Calculated properties

* orthorhombic Al3AsSb2 (Imm2): PET-OMat-S (machine-learned potential) mean atomic volume 27.8 Å^3/atom
* triclinic InPO2S2 (P1): SevenNet-0 (machine-learned potential) mean atomic volume 22.4 Å^3/atom
* tetragonal TiV2N (P4/nmm): r²SCAN mean atomic volume 11.6 Å^3/atom
* B5N2As3 (R3m), at 3 GPa: PBEsol mean atomic volume 10.3 Å^3/atom
* monoclinic SnBrI3 (P21), under 1 GPa: PET-OMAD-S+D3(BJ) (machine-learned potential) mean atomic volume 35.2 Å^3/atom
* monoclinic ScNi2B2 (C2/c): r2SCAN+rVV10 mean atomic volume 10.9 Å^3/atom
* trigonal Hf2SSe2Te (P3m1), -0.75% uniaxial deformation along [11-20]: BEEF-vdW mean atomic volume 27.8 Å^3/atom
* cubic KBaHf2O6 (Fm-3m): GAM mean atomic volume 14.8 Å^3/atom
* monoclinic K2Li2PtO4 (C2/m): r2SCAN+D3(BJ)-ATM mean atomic volume 11.9 Å^3/atom
* trigonal PbAl2ZrO6 (P-3m1): MACE-MPA-0 (machine-learned potential) mean atomic volume 12.5 Å^3/atom
* orthorhombic RbBa2TaO5 (Immm), (010)-plane biaxial strain: -1.6%: SevenNet-l3i5+D3(BJ) (machine-learned potential) mean atomic volume 17.7 Å^3/atom
* orthorhombic Pd4Au (Immm), (010)-plane biaxial strain: +0.5%: r²SCAN mean atomic volume 15.5 Å^3/atom
* rhombohedral Sn2Pb3Se2Te3 (R3m): PBEsol0 mean atomic volume 30.3 Å^3/atom
* MgZnO2 (P63mc): vdW-DF-C09 mean atomic volume 12.0 Å^3/atom
* tetragonal AgCuAl3 (I4mm): mBEEF mean atomic volume 15.0 Å^3/atom
* tetragonal YCuGa5 (P4/mmm): PBEsol mean atomic volume 17.5 Å^3/atom